Simulation summary

| Formula | Case | Functional | Remark | +2/+1 ionization level above the VBM of bixbyite In2O3 [eV] |
|---|---|---|---|---|
| N_O-H complex near the amorphous Al2O3/bixbyite In2O3(001) interface | in the bixbyite In2O3 region, d = 2.5 Å from interface 1 | r2SCAN | one site in one model; one charge is only metastable; the passivant doesn't stay bonded at the defect; its depth differs with its charge; the same calculation in HSE06 missed its lab check | -0.35 |